Compound & Case & Method & Remark & Energy relative to AbbA BaaB stacking [meV per unit cell] & Distance from the top atomic plane of the lower layer to the bottom atomic plane of the upper layer [Å] \\
\hline
bilayer of GaSe-type In2SeTe (Se-In-In-Te from the bottom) on GaSe-type In2SeTe (Te-In-In-Se from the bottom) in AbbA AccA stacking & site letters run upward through the stack, cations lowercase and anions uppercase & optB86b-vdW & not checked against measurements; sensitive to the choice of valence shells & 104.29 & 3.806 \\